rev-vdW-DF2 on rescaled r2SCAN+rVV10 geometries gives cleavage on the (10-10) plane of boron nitride in P6₃/mmc (layered hexagonal form, fracture between atomic planes initially 1.44 Å apart, B and N in the top layer of each fracture surface) (remark: not checked against measurements) a work of cleavage into two relaxed (1×1) surfaces of 3.94 J/m^2, a rigid W_sep (both faces together, unrelaxed) of 12.07 J/m^2 and a maximum of the rigid traction-separation curve, estimated at the opening of the r2SCAN+rVV10 maximum of 91.5 GPa.
harmonic transition-state theory on r2SCAN+rVV10//rev-vdW-DF2 predicts that the reaction TaF* → Ta* + F* on N-terminated ε-TaN(10-11) (remark: the same calculation in rev-vdW-DF2 missed its lab check on barriers) has a log10 of the rate constant of the forward reaction in s⁻¹ at 200 °C of -2.5, a log10 of the rate constant of the forward reaction in s⁻¹ at 300 °C of 0.0, a log10 of the rate constant of the forward reaction in s⁻¹ at 400 °C of 1.9 and a common logarithm of the rate constant of the back reaction in s⁻¹ per site, at 300 °C and unit coverages of 6.5.
r2SCAN on r2SCAN+rVV10 geometries gives the adsorbed product of the step Ru(dmbd)(CO)3 → Ru(dmbd)(CO)2* + CO* (dmbd = 2,3-dimethylbutadiene) on pristine W(110) (surface coverage 0.88 nm⁻²) (remark: the product may have lower forms) a surface work function in the presence of the adsorbate of 4.33 eV.
scalar-relativistic CCSD(T) predicts that the isolated neutral Cl–Sr diatomic system (energy: CM frame, scattering: classical, potential: repulsive part, state: lowest found) (remark: not checked against measurements) has an elastic momentum-transfer cross section Q_m at 100 eV of 4.30 Å², an elastic momentum-transfer cross section Q_m at 300 eV of 2.49 Å², an elastic momentum-transfer cross section Q_m at 1000 eV of 1.18 Å² and an elastic momentum-transfer cross section Q_m at 3000 eV of 0.562 Å².
ωB97M-V//r2SCAN+rVV10 gives the ligand transfer F* + HI → I* + HF, which hands I to a top Ga atom (originally bonded to 3 F and 2 O) on (010) surface of fluorinated β-Ga₂O₃, 11.6 F atoms/nm² (1.37 nm^2 surface supercell) (remark: r2SCAN+rVV10 missed its lab check on barriers; a higher saddle may lie on the way; the saddle covers only a later part of the step; the saddle covers only part of the step; the saddle may be that of another motion; the surface is metastable, as it has a lower form) an activation energy of the reverse reaction, measured from the adsorbed products of 0.57 eV.
r2SCAN gives nitrogen substituting for oxygen in amorphous indium zinc oxide with In:Zn = 5:1 (O site originally coordinated by three In at 2.09, 2.10 and 2.16 Å, Fermi level at the CBM, relative to ½N₂ and ½O₂) (remark: a learned potential made the glass; not checked against measurements, and a related check on crystals missed; a single hole may be bound too weakly; one site in one model; may include the glass's own relaxation) an energy of formation for charge state 0 of 4.89 eV.
r2SCAN gives an O atom (bonded to 2 In and 2 Ga; 3.37 Å from the defect) at interstitial H (charge +1; as a hydroxyl; nearest metals Ga at 2.5 Å, Zn at 2.7 Å, Zn at 2.7 Å, In at 2.8 Å and Zn at 2.8 Å) in melt-quenched amorphous InGaZnO₄ (quench rate 3 K/ps) (remark: not checked against measurements; a learned potential made the glass; without the cell's charged background, about 0.2 eV higher per unit of positive charge; with the core hole its sign may differ) a ΔE_B(O 1s, initial state) with respect to the pristine-film O average of 0.13 eV and an O 1s binding energy shift in the initial-state approximation, relative to the same atom without the defect of 0.17 eV.
r2SCAN on HSE06 geometries gives N_C–V_Si in 4H-silicon carbide (4H polytype, charge -2, spin 1/2, on the hexagonal site of C and the quasi-cubic site of Si, about C1 symmetry, nucleus: C with 4 Si at 1.87 to 1.90 Å, 2.91 Å from the atom with the most spin) (remark: in a test radical the isotropic part was over 25% off the all-electron value) a ¹³C isotropic hyperfine parameter a_iso of 18.9 MHz and a ¹³C anisotropic hyperfine parameter b (A∥ = a + 2b) of 4.35 MHz.
transition-state theory on rev-vdW-DF2//r2SCAN+rVV10 gives HfCl4 adsorbed on a full inhibitor layer of acetylacetone (enol) (bound by Hacac + OH* → C5H7O2* + H2O; 2.5 per nm²), less one molecule per cell, on disordered RuO2 layer on Ru(0001), with 3.8 OH per nm² (a model of ruthenium's native oxide) (1.57 nm² cell, gas at 10 Pa) (remark: not checked against measurements; its electronic state is in doubt; one patch of a glass that a learned potential made; with estimated vibrations) a base-10 logarithm of the equilibrium fractional coverage of the intact adsorbate at 250 °C, without reactions of -0.1.
LAK on r2SCAN geometries gives an In atom (with a share of the trapped electrons; neighbours O at 2.14, 2.20, 2.25, 2.26 and 2.27 Å; nearest metal Ga at 2.81 Å; 2.0 Å from the defect) at an O vacancy holding one H (charge -1; as H on metal; the missing O was bonded to 1 In, 2 Ga and 1 Zn; nearest metals Ga at 1.8 Å, In at 2.0 Å, In at 2.2 Å, Zn at 2.5 Å and In at 3.2 Å) in amorphous In-Ga-Zn oxide (In:Ga:Zn = 1:2:1) (remark: such values missed their lab check, which had only other elements; a learned potential made the glass; the structure isn't a minimum in HSE06; metals trap two of the electrons, and in HSE06 such forms are almost never as stable as charge +1; the sign means little, as η is near 1) a nuclear quadrupole interaction constant C_Q(¹¹⁵In) of 105 MHz and an electric-field-gradient (EFG) asymmetry η of 0.90.
HSE06 on r2SCAN geometries predicts that gallium-doped germanium (Fd-3m) with a substitutional dopant concentration of 6.8×10²⁰ cm⁻³ (1.56 at.%) (non-SOC calculation, ordered array of neutral impurities, host at its undoped r2SCAN lattice constants, conduction band edge defined at L) (remark: not checked against measurements) has a doping-induced valence band edge shift (aligned at the host cores) of 0.105 eV, a Bloch character retained by the valence band edge of 98 %, a percentage contribution of gallium to the valence band maximum (VBM) of 2.3 %, a CBM shift upon doping, with host-core alignment of 0.057 eV, a conduction-band-edge spectral weight after doping of 98 % and a projection of the CBM state onto Ga of 0.9 %.
HSE06 on r2SCAN geometries gives an O atom (bonded to 2 Ga and 2 Zn; 3.87 Å from the defect) at an O vacancy holding two H (charge +2; as one H on metal and a hydroxyl; the missing O was bonded to 2 Ga and 2 Zn; nearest metals Ga at 1.8 Å, Zn at 2.6 Å, Zn at 2.9 Å, Ga at 3.0 Å and Zn at 3.1 Å) in amorphous Ga-Zn-O with Ga:Zn = 1:1 (remark: such values missed their lab check; a learned potential made the glass) an oxygen-17 quadrupolar coupling C_Q of -2.27 MHz.
rev-vdW-DF2//r2SCAN+rVV10 predicts that the reaction [C4H12NSi]* + Ru(chd)(CO)3 → [C4H12NSi]Ru(chd)(CO)2* + CO (Ru(chd)(CO)3 = tricarbonyl(1,3-cyclohexadiene)ruthenium) at a full inhibitor layer of bis(dimethylamino)dimethylsilane (bound by SiMe2(NMe2)2 + H* → SiC4H12N* + C2H7N; 2.1 per nm²), less one molecule per cell, on amorphous SiO2 with 4.1 OH per nm² (1.45 nm² cell) (remark: not checked against measurements; an unconfirmed saddle; one patch of a glass that a learned potential made; the reference layer relaxed to a lower form; the slab has a lower form) has an energy of the transition state with respect to the separated reactants of 1.39 eV and an activation energy from the adsorbed state of 2.02 eV.
HSE06 on r2SCAN geometries predicts that an O atom (bonded to 2 In and 1 Ga; 3.09 Å from the defect) at an O vacancy (charge +2; the missing O was bonded to 2 In and 2 Ga; nearest metals In at 2.2 Å, In at 2.5 Å, Ga at 2.5 Å, Ga at 2.6 Å and In at 3.0 Å) in amorphous In-Ga-Zn oxide (In:Ga:Zn = 2:1:1) (remark: such values missed their lab check; a learned potential made the glass; includes a lasting rearrangement of the glass) has an oxygen-17 quadrupolar coupling C_Q of 5.83 MHz.
r2SCAN-D4//ωB97X-D3(BJ) predicts that the gas-phase ion-pair formation e⁻ + BH3(OMe2) → BH2(OMe2)⁺ + H⁻ + e⁻ (remark: not checked against measurements) has a thermochemical onset at 0 K of 8.66 eV.
r2SCAN gives a Si dangling bond (backed by three Si, a model of the Pb1 centre) near the interface of Si₄O₅N₂/Si(001) (1.0 Å into the Si from interface 2, total charge 0, reaction: Si-H + H′2 → Si-H′ + HH′) (remark: one path at one site in one model; an end point may not be fully relaxed; only H's modes are counted; the same calculation in HSE06 missed its lab check) a zero-point energy of the transition state minus that of the reactant state, with hydrogen of -0.101 eV, a zero-point energy of the transition state minus that of the reactant state, with deuterium of -0.071 eV, a zero-point shift of the backward barrier, protium of -0.100 eV, a zero-point contribution to the barrier of the back reaction with deuterium of -0.071 eV, a reaction-energy shift from zero-point motion for ¹H of -0.001 eV and a ΔZPE of reaction for D of 0.000 eV.
r2SCAN-D4//PBE0-D3(BJ) gives the gas-phase reaction AuMe3(PF3) → AuMe3 + PF3 (remark: this method missed its lab check) a reaction enthalpy for bond cleavage at 298 K of 121.1 kJ/mol.
r2SCAN-D4//ωB97X-D3(BJ) predicts that the product complex of the gas-phase ligand exchange Ru(C2H5)Cp(CO)2 + AlCl3 → RuCpCl(CO)2 + Al(C2H5)Cl2 (spin-zero state) (remark: not checked against measurements) has an enthalpy change from the free reactants at 298 K of -56.2 kJ/mol.
ωB97M-V without VV10//ωB97X-D3(BJ) gives gaseous MoO2(OEt) (name: ethoxodioxomolybdenum) (remark: not checked against measurements) a mean static electronic polarizability volume α′ of 11.1 Å^3.
r2SCAN gives an O atom (neighbours In at 2.15 Å (which has 5 O), In at 2.21 Å (5 O), In at 2.23 Å (6 O), In at 2.24 Å (6 O); 3.13 Å from the defect) at an O vacancy (charge +1; the missing O was bonded to 2 In and 2 Zn; nearest metals Zn at 1.8 Å, In at 2.1 Å, Zn at 2.2 Å, In at 2.9 Å and Zn at 3.0 Å) in amorphous In-Zn-O with In:Zn = 1:3 (remark: a learned potential made the glass; it may ionize in a larger cell; this form is never the stable one in HSE06) an integrated s spin density within the atom's PAW sphere of 0.006 electrons and a p-electron spin moment of the atom within its PAW sphere of 0.052 electrons.
harmonic transition-state theory on RPBE//rev-vdW-DF2 gives the reaction HCl* → Cl* + H* on Ni/Si-terminated NiSi(010) (axes b < a < c) a common logarithm of the rate constant of the back reaction in s⁻¹ per site, at 300 °C and unit coverages of -0.3 and a log10 of the reactive sticking coefficient at 300 °C of -4.4.
B3LYP-D4/C-PCM with 12 explicit outer waters gives CrF₆³⁻ (aq) (octahedral, S = 3/2) an average bond distance r(Cr–F) of 1.936 angstrom, a count of donated hydrogen bonds to outer-sphere water of 0.00 and a number of hydrogen bonds accepted from outer-sphere water molecules of 10.
harmonic transition-state theory on RPBE//rev-vdW-DF2 predicts that CH₃CHC(O)CHC* dissociation to CH₃CC(O)CHC* + H* at the (0001) surface of ruthenium has a log10 of the rate constant of the forward reaction in s⁻¹ at 200 °C of 6.4, a log10 of the rate constant of the forward reaction in s⁻¹ at 300 °C of 7.7, a log10 of the rate constant of the forward reaction in s⁻¹ at 400 °C of 8.6 and a common logarithm of the rate constant of the back reaction in s⁻¹ per site, at 300 °C and unit coverages of 6.5.
r2SCAN predicts that oxygen-deficient ferroelectric o-phase HfO₂ (Pca2_1), uncompensated, O-site vacancy fraction 1.56% ((001) film at -2% biaxial strain, Hf32O63 cell, uniform polarization reversal with the polar and spacer layers swapping roles) (remark: not checked against measurements) has a polarization reversal barrier of 85.8 meV per formula unit, an energy difference between the reversed and initial states at fixed dopant positions of 6.5 meV per formula unit and a P_s along c (ΔP/2) of 59.0 μC/cm².
RPBE predicts that O on Ge's site in diamond-cubic Ge in Fd-3m (at the measured lattice, charge -2, Cs symmetry, local vibrational mode: the highest of 2, an asymmetric Ge-O-Ge stretch) has an ω_harm (64-site cell, 1 k-point) of 558 1/cm.
r2SCAN ΔSCF gives amorphous In-Ga-Zn-O (In:Ga:Zn = 2:2:1) (non-defective cell, melt-quench realization 4) (remark: such values missed their lab check; a learned potential made the glass) a change in the average core-level separation E_b(O 1s) − E_b(In 3d) compared with the In₂O₃ crystal of 0.12 eV, a shift in the mean binding-energy separation (O 1s minus Ga 2p) with respect to crystalline β-Ga₂O₃ of -0.23 eV and a change in the average core-level separation E_b(O 1s) − E_b(Zn 2p) compared with the ZnO crystal of -0.36 eV.
r2SCAN+rVV10 with PBEsol's Born charges and ε∞ gives perovskite PbTiO3 ((001) film at -3% biaxial strain, space group P4mm, pseudocubic axes a ≤ b, single domain at 0 K and fixed strain) (remark: this method missed its lab check; functionals give different forms of the perovskite cell; the cell is polar, so this may be a frozen ferroelectric's response) an average static dielectric constant of 62.7, an out-of-plane static dielectric constant of 22.7, a static dielectric tensor component ε_aa of 82.7, a static ε_r along b of 82.7 and a static ε_r along c of 22.7.
PBEsol + transition-state theory with r2SCAN vibrations predicts that Zr2Si in I4/mcm (0.2 at.% excess Zr) (remark: the same calculation in r2SCAN missed its lab check on diffusion in compounds; a lower path may exist) has an activation energy for net-transport (non-tracer) diffusion of whole formula units in the basal plane at 300 °C of 5.07 eV, a common logarithm of the basal-plane net-transport diffusivity (not the tracer value) of whole formula units in cm²/s at 100 °C of -71.8, a common logarithm of the basal-plane net-transport diffusivity (not the tracer value) of whole formula units in cm²/s at 300 °C of -47.8 and a common logarithm of the basal-plane net-transport diffusivity (not the tracer value) of whole formula units in cm²/s at 400 °C of -41.2.
transition-state theory on r2SCAN+rVV10 gives HfCl4 adsorbed on a full inhibitor layer of acetic acid (bound by AcOH + OH* → C2H3O2* + H2O; 3.9 per nm²), less one molecule per cell, on amorphous Ta2O5 with 4.7 OH per nm² (1.27 nm² cell, gas at 10 Pa) (remark: not checked against measurements; one patch of a glass that a learned potential made; the slab has a lower form; with estimated vibrations) a base-10 logarithm of the equilibrium fractional coverage of the intact adsorbate at 250 °C, without reactions of 0.0.
B3LYP-D4/C-PCM predicts that the second transition state in the aqueous cleavage of the Al-O bond of [Al(OH)3-OSi(OH)3]⁻ (a cluster model of a silicate of Al) by HF2⁻ (3 further explicit waters, etchant at 1 mol/L, a path on which the metal first binds the new group; at this point: Al-F forms) (remark: continuum solvation is poor at so high a charge) has an Al–O distance to the leaving group of 1.760 angstrom, an unsigned wavenumber of the imaginary mode of 114 1/cm, an Al-F distance (forming bond) of 2.539 angstrom and a ∠(incoming group···central atom–leaving group) of 85 degrees.
LAK on r2SCAN geometries gives an O atom (bonded to 1 Ga and 3 Zn at 1.83 to 2.19 Å) in amorphous In-Ga-Zn oxide (In:Ga:Zn = 2:1:3) (defect-free, quenched sample 1) (remark: such values missed their lab check; a learned potential made the glass) an oxygen-17 quadrupolar coupling C_Q of -4.32 MHz.
HSE06 predicts that Moᵢ in tetragonal perovskite barium titanate (remark: the perfect host is probably unstable at 0 K; a lower state may be missing; this method missed its lab check on levels) has a ZPL energy for hole capture by the +4 charge state of 1.81 eV, a relaxation energy E_rel (hole capture, initial charge +4) of 1.24 eV, an avg. phonon energy (h⁺ capture at q = +4) of 75 meV and a classical NMP hole-capture barrier (initial charge state +4) of 0.07 eV.